* IrO2 (iridium dioxide) (P42/mnm, #136), (100) face, 9.1-Å-thick slab: MACE-MPA-0 (machine-learned potential) surface formation energy 1.73 J/m²
* (10-10)-oriented Ga3AlIn2N6 surface (P31m, #157), 9.9-Å-thick slab: PET-MAD-S 1.6 (machine-learned potential) surface formation energy 1.62 J/m²
* (10-10)-oriented Si2CGe surface (P63mc, #186), 14.7-Å-thick slab: PBE+D3(BJ) (remark: doubtful: it includes the strain energy of another functional's geometry) surface formation energy 0.41 J/m²
* (11-20)-oriented K4ZnPAs surface (R3m, #160), 11.3-Å-thick slab: MACE-MPA-0 (machine-learned potential) surface formation energy 0.27 J/m²